We ran PBEsol on orthorhombic Co₃NiSi₈ (Cmmm) (uniaxial [010] strain of -1%) and found that its distance from cobalt to the furthest atom in its first coordination sphere is 2.306 Å and its mean lateral strain ε_lat is 0.379 %.